DFT results

Within RPBE on r2SCAN geometries, amorphous Ru46W28N26 with one Ru atom replaced by Ge (averaged over sites) (remark: not checked against measurements; a learned potential made the glass; only 1 site gave a value; sites were chosen for an easy hop of the host's atom) is found to have a migration barrier into a neighboring Ru vacancy of 0.10 eV and an activation energy of the vacancy hop relative to that of Ru itself (difference in barriers minus vacancy binding) of -0.74 eV. substitutional vanadium on an ruthenium site in a-Ru37Ta37N26 (averaged over sites) was studied in PBEsol on r2SCAN geometries (remark: not checked against measurements; a learned potential made the glass; only 2 sites gave a value; sites were chosen for an easy hop of the host's atom), where its migration barrier into a neighboring Ru vacancy equals 0.89 eV. amorphous Ru72B28 with one Ru atom replaced by Mg (averaged over sites) was studied in r²SCAN (remark: not checked against measurements; a learned potential made the glass; only 1 site gave a value; sites were chosen for an easy hop of the host's atom), where its migration barrier into a neighboring Ru vacancy equals 0.34 eV. amorphous Ru70Ta30 with one Ru atom replaced by La (averaged over sites) was studied in PBEsol on r2SCAN geometries (remark: not checked against measurements; a learned potential made the glass; only 1 site gave a value; sites were chosen for an easy hop of the host's atom), where its migration barrier into a neighboring Ru vacancy equals 0.06 eV. amorphous Ru50Zr50 with one Ru atom replaced by Li (averaged over sites) was studied in r²SCAN (remark: not checked against measurements; a learned potential made the glass; some hops end in hardly any well; sites were chosen for an easy hop of the host's atom), where its migration barrier into a neighboring Ru vacancy equals 0.55 eV. Within PBEsol on r2SCAN geometries, amorphous Ru70Ta30 with one Ru atom replaced by Sn (averaged over sites) (remark: not checked against measurements; a learned potential made the glass; other atoms move most in some hops; sites were chosen for an easy hop of the host's atom) is found to have a migration barrier into a neighboring Ru vacancy of 0.16 eV.